Simulation summary

* YNiPb3 [I4/mmm]: r²SCAN calculated density 10.00 g cm⁻³, E_coh per atom 3.67 eV atom⁻¹, density of states at the Fermi level 0.334 per eV per atom
* CaCeY7Mn7O24 [P1]: r2SCANh calculated density 5.66 g cm⁻³, E_compound − E_competing phases 45 meV atom⁻¹
* Ti8C2N3 [R-3m]: r²SCAN calculated density 4.84 g cm⁻³, E_compound − E_competing phases 45 meV atom⁻¹, E_coh per atom 6.47 eV atom⁻¹, density of states at the Fermi level 0.49 per eV per atom
* MgTiTeO6 [P321]: r²SCAN calculated density 5.12 g cm⁻³, E_compound − E_competing phases 22 meV atom⁻¹, E_coh per atom 5.15 eV atom⁻¹
* LaYPd2As2O2 [P4mm]: r²SCAN calculated density 7.29 g cm⁻³, E_compound − E_competing phases 67 meV atom⁻¹, E_coh per atom 5.48 eV atom⁻¹, density of states at the Fermi level 0.37 per eV per atom
* CaMgCd2Te4 [I-4]: r²SCAN calculated density 4.48 g cm⁻³, E_coh per atom 2.81 eV atom⁻¹
* Mg6GeSe8 [Fm-3m]: r2SCAN+rVV10 calculated density 4.41 g cm⁻³, E_compound − E_competing phases 49 meV atom⁻¹, E_coh per atom 3.64 eV atom⁻¹
* alpha-GeS: r²SCAN calculated density 3.93 g cm⁻³, E_compound − E_competing phases 44 meV atom⁻¹, E_coh per atom 3.67 eV atom⁻¹; vs experimental value: density 4.24 g/cm³ (orthorhombic), cohesive energy 715 kJ/mol (heats of formation)
* B25C6N25 [Imm2]: r²SCAN calculated density 2.22 g cm⁻³, E_compound − E_competing phases 37 meV atom⁻¹, E_coh per atom 6.89 eV atom⁻¹
* Ni8Pt8B [I4/mmm]: r²SCAN calculated density 15.67 g cm⁻³, E_compound − E_competing phases 33 meV atom⁻¹, E_coh per atom 5.36 eV atom⁻¹, density of states at the Fermi level 0.78 per eV per atom
* AlTe [C2/m]: r2SCAN+rVV10 calculated density 4.06 g cm⁻³, E_compound − E_competing phases 3 meV atom⁻¹, E_coh per atom 3.55 eV atom⁻¹
* Hf2Bi2N [I4/mmm]: vdW-DF-cx calculated density 10.71 g cm⁻³, E_compound − E_competing phases 388 meV atom⁻¹, density of states at the Fermi level 0.38 per eV per atom